First-principles data

PET-OMat-S+D3(BJ) (machine-learned potential) run on InGaP2 in P3m1, +4.5% biaxial strain in the (0001) plane finished: lowest optical-branch frequency at the BZ center (negative for an imaginary mode) = 47.74 cm-1
GGA-PBE run on 4H-ZnS in P63mc, -1.6% biaxial strain in the (0001) plane finished: lowest optical-branch frequency at the BZ center (negative for an imaginary mode) = 55.36 cm-1, average high-frequency dielectric constant = 5.959, n_∞ (orientational average) = 2.441, double refraction (n_e − n_o) = 0.040 [measured: unstrained ZnS (phase not stated): electronic permittivity 5.13 (single crystal, square of refractive index extrapolated to long wavelength, prism refraction); unstrained ZnS (wurtzite, P63mc): size of the birefringence 0.004 (single crystal, at 1400 nm); unstrained ZnS (β, F-43m): refractive index 2.3 (300 K)]
GGA-PBEsol run on 2H-AlN finished: lowest optical-branch frequency at the BZ center (negative for an imaginary mode) = 234.4 cm-1, average high-frequency dielectric constant = 4.581, n_∞ (orientational average) = 2.140, double refraction (n_e − n_o) = 0.051 [measured: electronic permittivity 4.6, refractive index 2.2]
GGA-PBEsol run on WC-type CCr in P-6m2, hexagonal, -3% biaxial strain in (0001), no Poisson relaxation finished: lowest optical-branch frequency at the BZ center (negative for an imaginary mode) = 652.0 cm-1
PET-OMat-S (machine-learned potential) run on Cd2NbO6Sc in P4/mmm, tetragonal finished: lowest optical-branch frequency at the BZ center (negative for an imaginary mode) = -223.6 cm-1
Stillinger-Weber (force field) run on Cd2ZnTe3 in Cm finished: lowest optical-branch frequency at the BZ center (negative for an imaginary mode) = 45.75 cm-1
PET-MAD-S 1.6 (machine-learned potential) run on PbTe2Zn, nanosheet, biaxial strain ε_∥ = +0.5% finished: lowest optical-branch frequency at the BZ center (negative for an imaginary mode) = 22.22 cm-1
GGA-PBE run on GeO6Ti2 in C222, orthorhombic finished: lowest optical-branch frequency at the BZ center (negative for an imaginary mode) = -33.93 cm-1, average high-frequency dielectric constant = 3.238, n_∞ (orientational average) = 1.800
MACE-MPA-0+D3(BJ) (machine-learned potential) run on wurtzite MgO in P63mc, -1.6% uniaxial strain along [1-100] finished: lowest optical-branch frequency at the BZ center (negative for an imaginary mode) = 173.2 cm-1
GGA-PBE run on ordered Sn0.5Si0.5O2 in Cmmm, orthorhombic, biaxially strained by +0.8% in the (001) plane finished: lowest optical-branch frequency at the BZ center (negative for an imaginary mode) = 145.5 cm-1
GGA-PBEsol run on CdI2, nanosheet, biaxial strain ε_∥ = +1.5% finished: lowest optical-branch frequency at the BZ center (negative for an imaginary mode) = 50.83 cm-1
SevenNet-0 (machine-learned potential) run on SiGe in P1, at 10 GPa (remark: doubtful) finished: lowest optical-branch frequency at the BZ center (negative for an imaginary mode) = 62.52 cm-1